DFT results

At the RPBE//r2SCAN+rVV10 level, the etch step (*N)2(*NH)SiCl + HF(g) → (*N)(*NH)SiClF + *NH (HF breaking the Si-N back bond (to *N)) on NH2/NH-terminated β-Si3N4(0001) (6.0 NH2/nm², 6.0 NH/nm²) (1.50 nm² supercell) (remark: not checked against measurements) shows a binding energy of the reactant to the surface (negative if bound) of -0.48 eV, an energy of the product state with respect to the non-interacting reactants of 0.97 eV and a reaction energy E_rxn of product formation at the best site located, referenced to infinitely separated reactants of 0.18 eV. According to rev-vdW-DF2//r2SCAN+rVV10, the etch step (*O)2SiF2 + ClF3(g) → (*O)SiF3 + *OClF2 (ClF3 breaking the Si-O back bond; once the site has reacted with 1 HF) on amorphous SiO2 with 4.1 OH per nm² (at the Si that starts bonded to F at 1.57, F at 1.58, O at 1.60 and O at 1.61 Å, whose 1.61 Å bond breaks, 1.45 nm² cell) (remark: not checked against measurements; one patch of a glass that a learned potential made; one site of one small amorphous model; the surface is metastable, as it has a lower form) has a binding energy of the reactant to the surface (negative if bound) of -0.69 eV, an energy of the product state with respect to the non-interacting reactants of -0.70 eV and a reaction energy E_rxn of product formation at the best site located, referenced to infinitely separated reactants of -1.01 eV.